Simulation summary

formula & space group & case & theory & highest power factor over relaxation time (300 K) [×10¹⁰ W/(m K² s)] & highest power factor over relaxation time (600 K) [×10¹⁰ W/(m K² s)] & highest power factor over relaxation time (900 K) [×10¹⁰ W/(m K² s)] \\
\hline
SrNb$_{2}$O$_{6}$ & Pbam & electrons in the conduction band & HSE06+SOC & 5.7 & 16 & 24 \\